SevenNet-0 (machine-learned potential) predicts that Cu3 S2 Sb1 Te2 (Cmm2) (remark: doubtful: it relaxed to a cell whose proportions differ from the given one's by over 8%) has a maximum zone-centre vibrational frequency of the computational cell of 261.3 cm^-1 and a ΔE_mix vs. P-43m Cu3SbS4 and P-43m Cu3SbTe4 of 11.55 meV atom⁻¹.
LDA gives Al6 As4 Ga1 P3 (C2/m) (remark: doubtful: it includes the strain energy of another functional's geometry) a formation energy of -0.27 eV atom⁻¹.
PBEsol predicts that GaAlP2 (Pmm2) has an atomic volume of 20.3 Å3/atom.
r2SCAN predicts that Sr2AuSb (Fm-3m) has a lattice parameter along the a axis of 7.889 Å, a crystallographic density Dx of 6.682 g/cm^3, an avg. NN distance rNN of 3.416 Å and a minimum pair distance r_min around Au sites of 3.416 Å.